Formula  Symmetry  Method  Remark  E_f [eV/atom]
Ga2Al4PAs5  P3m1, no. 156  vdW-DF-cx  doubtful: it includes the strain energy of another functional's geometry  -0.44
Tl3AsSeS2  Cm, no. 8  PBEsol  -  -0.28